{"formula": "ordered HgS₀.₅Te₀.₅", "sg": "P4/mmm", "xc": "DFT (PBEsol)", "density of states N(E) averaged over approximately EF ± 0.2 eV [states/eV per atom]": 0.453, "mean magnitude of the group velocity on the Fermi surface [10⁵ m/s]": 6.986, "ΔE (vs. Pmmn phase) [meV atom⁻¹]": 44.98}
{"formula": "HfTa3C4", "sg": "C2/m", "case": "+2% biaxial strain in the (100) plane", "xc": "DFT (PBE)", "density of states N(E) averaged over approximately EF ± 0.2 eV [states/eV per atom]": 0.305}
{"formula": "Cd3Pb", "sg": "R-3m", "xc": "DFT (PBE)", "density of states N(E) averaged over approximately EF ± 0.2 eV [states/eV per atom]": 0.377, "mean magnitude of the group velocity on the Fermi surface [10⁵ m/s]": 9.942}
{"formula": "WHfTe4", "case": "sheet, on the lattice of WMoTe4", "xc": "DFT (PBE)", "density of states N(E) averaged over approximately EF ± 0.2 eV [states/eV per atom]": 0.661}